* Mg3Y3Ir2Au in #189, (10-10) slab, 6.4 Å thick layer: r²SCAN work function Φ 3.17 eV
* Ti4NbGa3 in I4/mmm, (100) surface, 10.9 Å film: optB88-vdW work function Φ 4.58 eV
* HfTi2N2 in #71, (010) slab, 4.1 Å thick layer: r²SCAN+SOC work function Φ 2.87 eV
* Sc2Al3Ge2, (100)-cut slab, ~10 Å thick, indexed on the ordered crystal's axes, outermost Al replaced by Mg: GGA-PBEsol work function Φ 3.43 eV
* Ti2MoAu in #225, (110) slab, 6.7 Å thick layer: GGA-PBEsol work function Φ 4.49 eV
* CoAl5 in #164, (10-10) slab, 12.1 Å thick layer: PBEsol+SOC work function Φ 4.07 eV
* Y2TeS in P63/mmc, (11-20) surface, 8.0 Å film: LDA work function Φ 3.41 eV
* Y2CoAl4Ge2 in I4/mmm, (101) surface, 8.0 Å film: GGA-PBEsol work function Φ 3.93 eV
* Pd6SnTe2 in I4mm, (100) surface, 8.0 Å film: HSE12s work function Φ 4.71 eV
* Y2AuZn in #225, (110) slab, 10.0 Å thick layer: r²SCAN work function Φ 3.52 eV
* Ti6C3O2 in #12, (110) slab, 4.3 Å thick layer: AM05 work function Φ 2.53 eV
* Sc4FeAl3 in #123, (110) slab, 9.1 Å thick layer: GGA-PBEsol work function Φ 3.84 eV
* Co2NiSi3, (11-20)-cut slab, ~8 Å thick ({110} of the parent cubic lattice), outermost Co replaced by Mn: HSE work function Φ 4.77 eV
* Zr2ZnAl in #38, (010) slab, 10.1 Å thick layer: BEEF-vdW work function Φ 3.51 eV
* MgLaPd2 in R-3m, (11-20) surface, 9.0 Å film: HSE work function Φ 3.48 eV
* LaGa3Al in I4mm, (100) surface, 4.5 Å film: HSE work function Φ 4.35 eV
* Nb2TiC3 in #12, (010) slab, 14.0 Å thick layer: SCAN+rVV10 work function Φ 3.81 eV
* Mg3Y3Zn2Al in #189, (10-10) slab, 13.1 Å thick layer: HISS work function Φ 3.18 eV
* Mg4AlSn in #123, (101) slab, 11.6 Å thick layer: HSE work function Φ 3.75 eV
* TiAl12 in #204, (001) slab, 11.4 Å thick layer: LDA work function Φ 4.34 eV
* SrAg2AlSe4 in #23, (001) slab, 11.7 Å thick layer: SG4 work function Φ 5.50 eV
* Mo3Co3Al2 in #155, (10-10) slab, 4.0 Å thick layer: GGA-PBEsol work function Φ 4.43 eV
* Ca2Pd2Bi in #15, (010) slab, 5.6 Å thick layer: r²SCAN+SOC work function Φ 3.50 eV
* VMo4Ir5 in P4/mmm, (110) surface, 3.9 Å film: HSE work function Φ 4.61 eV